DFT results

When a sheet of orthorhombic CoTeBr in Pmmn (2L) is calculated with vdW-DF, the WF is 5.7 eV. We ran BEEF-vdW on a (10-10)-oriented hexagonal Mg3La3PdIn2 surface in P-62m (film thickness 19.8 Å) and found that its WF is 3.2 eV. When the (110) surface of Ta3Nb2W5 in P2/m (7.1 Å film) is calculated with optPBE-vdW, the WF is 4.2 eV. We ran PBEsol+SOC on a (0001) film of Ru4Co (film thickness ~11 Å, {111}-oriented with respect to the parent cubic axes) and found that its WF is 5.0 eV. We ran PBEsol on the (010) surface of Pd3AgTe in P21/m (9.4 Å film) and found that its WF is 4.8 eV. We ran PBEsol on the (0001) surface of AuAl in P63/mcm (7.1 Å film) and found that its WF is 4.7 eV. When a (010)-oriented orthorhombic Ba2SrPd surface in Immm (film thickness 6.1 Å) is calculated with r2SCAN, the WF is 2.3 eV. When a (010)-oriented monoclinic Y3Au4Ga2 surface in C2/m (film thickness 9.0 Å) is calculated with LDA, the WF is 4.3 eV. We ran r2SCAN on a (010)-oriented TiNiSi-type TiPtGe surface (film thickness 5.8 Å) and found that its WF is 4.6 eV. When a (100)-oriented tetragonal Mg2ZnN2 surface in I4/mmm (film thickness 9.4 Å) is calculated with GAM, the WF is 3.2 eV. We ran PBEsol on a (100)-oriented tetragonal Ta2NbSi2 surface in P4/mbm (film thickness 6.7 Å) and found that its WF is 4.6 eV. We ran r2SCAN on a (110) film of CaLaCuGa (thickness of about 10 Å, with substitution of the outermost Ca by Mg) and found that its WF is 3.3 eV. We ran HSEsol on a (11-20) film of La2PtPd (~8 Å thick ({110} of the parent cubic lattice), outermost La replaced by Gd) (remark: doubtful: this k-mesh is coarse for a metal) and found that its WF is 3.6 eV. We ran PBEsol on the (110) surface of GaGe2Bi in I-42d (4.2 Å film) and found that its WF is 4.3 eV. We ran r2SCAN on the (001) surface of Rb2HgGeSe4 in I-42m (13.8 Å film) and found that its WF is 5.4 eV. We ran PBEsol on a (10-11) film of Ti3In2 (~8 Å thick ({411} of the parent cubic lattice), outermost In replaced by Tl) and found that its WF is 4.2 eV.